{"compound": "C6H4CuN5", "space_group": "P-1", "method": "r²SCAN + spin-orbit coupling", "remark": "The holes are so heavy that they may hop rather than move in bands, which the calculation assumes", "S (undoped, τ ∝ 1/DOS, 900 K) [μV/K]": -317}
{"compound": "orthorhombic Ba2LaInSe5", "space_group": "Cmc21", "method": "r²SCAN and r²SCAN+rVV10", "maximum polar LO phonon wavenumber [cm⁻¹]": 244}
{"compound": "orthorhombic Ca3IrN3", "space_group": "Cmcm", "method": "r²SCAN", "vibrational Helmholtz free energy at 50 K [meV/atom]": 55, "vibrational Helmholtz free energy at 100 K [meV/atom]": 53, "vibrational Helmholtz free energy at 200 K [meV/atom]": 42, "vibrational Helmholtz free energy at 298 K [meV/atom]": 22, "vibrational Helmholtz free energy at 600 K [meV/atom]": -77, "vibrational Helmholtz free energy at 1000 K [meV/atom]": -264}
{"compound": "orthorhombic AlSbO4", "space_group": "Cmmm", "system": "at 300 K", "method": "r²SCAN", "median speed of heat-carrying phonons along the highest-κ direction [km s⁻¹]": 4.3, "median relaxation time of heat-carrying phonons along the highest-κ direction [ps]": 9.9}
{"compound": "BaZrGe2O7", "space_group": "C2", "method": "r²SCAN", "remark": "signs depend on the cell's orientation", "ionic contribution to the Pockels coefficient r43 [pm/V]": -1.98, "ionic contribution to the Pockels coefficient r32 [pm/V]": -1.96, "ionic contribution to the Pockels coefficient r41 [pm/V]": 1.30, "ionic contribution to the Pockels coefficient r12 [pm/V]": -1.03, "ionic contribution to the Pockels coefficient r52 [pm/V]": 0.52, "ionic contribution to the Pockels coefficient r22 [pm/V]": -0.02}
{"compound": "monoclinic Sc4Se5S", "space_group": "C2/m", "method": "r²SCAN", "Sc–Se nearest-neighbor distance [Å]": 2.57, "Sc–S nearest-neighbor distance [Å]": 2.74}
{"compound": "cubic WO3", "space_group": "Im-3", "system": "negative charge carriers (e⁻)", "method": "r²SCAN + spin-orbit coupling", "remark": "The undoped crystal's own electrons and holes change the coefficient by 10 μV/K or more up to 10¹⁸ per cm³ at 900 K, and the second set's often at heavier doping and lower temperature too. Those values hang on the gap, and on giving electrons and holes the same relaxation time. r2SCAN usually makes a gap too narrow. HSE06 gives these bands a gap of 1.89 eV", "max. power factor/τ (Seebeck magnitude ≥ 100 μV/K, T = 300 K) [×10¹⁰ W/(m K² s)]": 16}
{"compound": "monoclinic AgInF4", "space_group": "P21/c", "method": "r²SCAN", "ΔH_f [eV per atom]": -2.25}